crystal & symmetry & case & theory & remark & surface energy γ [J/m²] \\
\hline
Zr7Hf2Mg3Li12N18 & C2/m, #12 & (11-1) face & r²SCAN & - & 2.01 \\
Hf12N13 & R-3, #148 & (10-11) face & GGA-PBEsol & - & 2.13 \\
BiCdZnO6P & Pnma, #62 & (101) face & GGA-PBEsol & - & 0.68 \\
Hg2Rh4Mg5 & R-3m, #166 & (11-23) face & r²SCAN & - & 1.32 \\
AsTe5 & Cmmm, #65 & (011) face & r²SCAN+rVV10 & - & 0.37 \\
Pd9Hf3K2As3P4 & P2_1/m, #11 & (10-1) face & r²SCAN+rVV10 & perhaps lowered by a distortion & 1.14 \\
Mo5PtLi12O24 & P1, #1 & (1-10) face & r²SCAN & may be polar & 0.44 \\
Be3(PO4)2 & C2/c & (001) surface & r²SCAN & - & 0.44 \\
AlSi2C2N & P3m1, #156 & (01-14) face & r²SCAN & may be polar & 2.89 \\
Al7Cu24Sc & Pm-3m, #221 & (100) face & r²SCAN & - & 1.63 \\
Al9Ru2Ba & P6/mmm, #191 & (11-20) face & r²SCAN & - & 1.29 \\
Li2Sc3Zr5N9 & Pm & (100) surface & r²SCAN & - & 1.31 \\
Ni2AcAs2 & P2_1/m, #11 & (201) face, non-spin-polarized & r²SCAN & perhaps lowered by a distortion & 1.00 \\
AcOBr & P4/nmm & (001) surface & r²SCAN+rVV10 & - & 0.28 \\
Re4Cr4Mo4Si23 & C2, #5 & (001) face, non-spin-polarized & r²SCAN & - & 2.10 \\
CdNa2 & P6_3/mmc, #194 & (10-10) face & r²SCAN+rVV10 & - & 0.19 \\